Q: What does the study of adsorption in HSE06+D4 (starting from r2SCAN+rVV10's structures) give for the (001) VPtKO4 surface (C2/m) (slab: large)?
A: The HSE06+D4 adsorption energy of hydrogen is 0.16 eV.

Q: What does the study of adsorption in HSE06+D4 (starting from r2SCAN's structures) give for the (11-1) VRb2Se3 surface (C2/m) (slab: large)?
A: The HSE06+D4 adsorption energy of hydrogen is 0.03 eV.

Q: What does the study of adsorption in HSE06+D4 (starting from r2SCAN's structures) give for the (0001) Sn3Mo4Hf4CaB12 surface (P-3m1)?
A: The HSE06+D4 adsorption energy of hydrogen is 0.51 eV, the HSE06-D4 adsorption energy of CO is -0.57 eV and the E_ads(H) − E_ads(CO) (HSE06+D4) is 1.08 eV.

Task: estimate the the study of adsorption in HSE06+D4 (starting from r2SCAN's structures) result for the (110) Be2CuNi surface (Fm-3m).
Answer: HSE06+D4 adsorption energy of hydrogen -0.75 eV, HSE06-D4 adsorption energy of CH3 0.17 eV and E_ads(H) − E_ads(CH3) (HSE06+D4) -0.91 eV